Q: What does LAK ΔSCF on r2SCAN geometries give for the O atom (of those within 4 Å) whose 1s level changes most at interstitial H (charge -1) in amorphous In-Ga-Zn oxide (In:Ga:Zn = 3:1:1) (remark: not checked against measurements; a learned potential made the glass; most sites include a lasting rearrangement of the glass; most sites probably have a lower form)?
A: The 1σ of the O 1s CLS (N = 16 sites) is 0.42 eV.